Computed values

According to an optimally tuned hybrid (PBE-based, with a spin-orbit correction), zinc-blende InP (space group F-43m) has a theoretical E_g,dir − E_g,fund (OT hybrid functional) of 0.00 eV.
According to an optimally tuned hybrid (PBE-based), beta-V2O5 (space group P21/m) has a theoretical E_g,dir − E_g,fund (OT hybrid functional) of 0.31 eV, a tuned short-range exact-exchange mixing parameter of 16.2 % and a spread of the WF selected for tuning of 1.21 Å².